DFT results

Task: estimate the HSE result for a Si dangling bond (backed by two Si and one Ge, a model of the Pb1 centre) near the interface of Si0.5Ge0.5(001)/SiO2 interface with Si0.5Ge0.5 pseudomorphically strained to Si (1.0 Å into the Si0.5Ge0.5 from interface 1, total charge +1, reaction: Si-H + H on an anion → bare Si + H2) (remark: one path at one site in one model; the reactants have a lower arrangement; the products have a lower arrangement; this method missed its lab check).
Answer: ΔE_rxn 0.10 eV

Task: estimate the optB88-vdW//r2SCAN+rVV10 result for the reaction Hf(NEtMe)4 → C12H31HfN4* + H* (by C-H scission; Hf(NEtMe)4 = tetrakis(ethylmethylamido)hafnium) at a full inhibitor layer of acetic acid (bound by AcOH → C2H3O2* + ½ H2; 7.6 per nm²), less one molecule per cell, on clean (0001) surface of ruthenium (simulation cell cross-section 1.57 nm²) (remark: not checked against measurements).
Answer: transition-state energy relative to the separated reactants 0.41 eV, reaction barrier from the adsorbed state 1.35 eV, transition-state destabilization by the inhibitor (positive if raised), inhibited minus uninhibited surface at their respective best sites 3.03 eV and ΔE, separated reactants → adsorbed products 0.29 eV

Task: estimate the HSE06 on r2SCAN geometries result for an In atom (bonded to 6 O at 2.05 to 2.34 Å) in low-density amorphous InGaZnO4 (5.24 g/cm³) (defect-free quenched configuration #5) (remark: such values missed their lab check, which had only other elements; a learned potential made the glass).
Answer: C_Q(¹¹⁵In) -302 MHz

Q: What does r2SCAN+rVV10 give for the reaction Ru(tmm)(CO)3 → Ru(CO)3* + tmm* (Ru(tmm)(CO)3 = tricarbonyl(trimethylenemethane)ruthenium) at a full inhibitor layer of aniline (bound by aniline → C6H6N* + ½ H2; 5.4 per nm²) on clean (111) surface of copper (simulation cell cross-section 1.48 nm²) (remark: not checked against measurements; a structure isn't fully relaxed; a surface atom is drawn up, over an unknown barrier; from a constrained structure, not a true saddle; its electronic state is in doubt)?
A: The transition-state energy relative to the separated reactants is 3.33 eV, the reaction barrier from the adsorbed state is 3.70 eV and the transition-state destabilization by the inhibitor (positive if raised), inhibited minus uninhibited surface at their respective best sites is 3.86 eV.

Q: What does HSE give for a Se_O center in quartz (silica) (space group P3221) (most stable configuration of each charge state) (remark: the supercell may bias an open shell's anisotropy; not checked against measurements)?
A: The lowest eigenvalue of the elastic dipole tensor in charge state +1, with the Fermi level at the VBM (positive for lattice expansion) is 0.1 eV, the intermediate principal value of the force dipole tensor (elastic dipole, positive for dilation of the crystal) in the +1 charge state, EF at the valence band top is 2.3 eV and the largest principal value of the elastic dipole tensor in charge state +1 with the Fermi level at the VBM (positive for lattice expansion) is 9.3 eV.

Task: estimate the DD-RSH-CAM result for a Ta_Ge center in zinc-blende GeSi (space group F-43m).
Answer: q_min (lowest stable charge state) -1 e

Task: estimate the rev-vdW-DF2 result for isolated Mo_ad on F:Si(100)-(2×1) (one Si–F bond per dimer atom) (not restricted to non-reactive adsorption) (remark: the same calculation in r2SCAN+rVV10 missed its lab check; an atom lies within the surface; it reacts with the surface, and a lower structure may well be missing).
Answer: atomic binding energy to the surface, referenced to the atom in vacuum (positive if bound) 3.61 eV

Q: What does HSE give for OH on Se's site in free-standing monolayer InSe (remark: such sites, shapes and spins missed their lab check)?
A: The net spin polarization N_↑ − N_↓ in the +1 charge state is 0.0 μ_B, the net spin polarization N_↑ − N_↓ in the 0 charge state is 1 μ_B and the net spin polarization N_↑ − N_↓ in the -1 charge state is 0.0 μ_B.